Simulation summary

[r2SCAN] tetragonal MnCu4Al5 in P4/mmm, -1.5% (100) biaxial strain (remark: doubtful): density of states within about 0.2 eV of the Fermi level = 0.286 states/eV per atom
[SevenNet-l3i5 (machine-learned potential)] orthorhombic WCoGe in Pnma (remark: doubtful: it relaxed to a cell whose proportions differ from the given one's by over 8%): shear modulus (Hill average) = 49.32 GPa, Young's modulus (Hill average) = 138.1 GPa, Poisson's ratio (Hill average) = 0.400, longitudinal speed of sound in a polycrystal = 4.770 km/s, transverse speed of sound in a polycrystal = 1.948 km/s, elastic Debye temperature = 276.2 K
[MEAM (force field)] Cr3Fe5 in Cmmm, -2% biaxial strain in the (001) plane: volume = 11.8 Å³/atom
[rMS-RPBEl] orthorhombic Sr2FeO3H in Immm: density of states within about 0.2 eV of the Fermi level = 0.201 states/eV per atom, spin polarisation near the Fermi level = -50.41 %, largest spin moment on one atom = 2.002 μB
[PBEsol] Sc2GeSe in C2/c: energy of formation = -1.30 eV/atom
[DD-r2SCANH] monoclinic TiGeO4 in Cm: calculated smallest direct gap = 5.105 eV
[HLE17] rhombohedral TiNi2Si3 in R3m, 4.5 GPa: density of states within about 0.2 eV of the Fermi level = 0.349 states/eV per atom
[SOGGA] cubic HfAg4Zn in F-43m: density of states within about 0.2 eV of the Fermi level = 0.272 states/eV per atom